Simulation summary

Task: estimate the r2SCAN+rVV10 result for Bi3AsSe3O4 (space group Amm2) (remark: doubtful: it includes the strain energy of another functional's geometry).
Answer: mixing enthalpy with respect to Amm2 Bi4Se3O4 and Amm2 As4Se3O4 -17.94 meV per atom